DFT results

Ga2SiTe [I-42d] by the study of doping limits (r2SCAN, against HSE06's band edges) → n-type doping limit below the conduction band minimum 0.49 eV, p-type doping limit above the VBM 0.06 eV
potassium plumbite (K<sub>2</sub>PbO<sub>2</sub>) [P-1, triclinic] by the study of doping limits (r2SCAN, against HSE06's band edges) → n-type doping limit below the conduction band minimum -0.18 eV, p-type doping limit above the VBM 0.19 eV